DFT results

[hybrid DFT (HSE06)] orthorhombic cesium rubidium magnesium arsenide CsRb2Mg12As9 (Cmmm, No. 65): energy of mixing from CsMg4As3 and RbMg4As3 in the P4/mmm structure = 0.666 meV/atom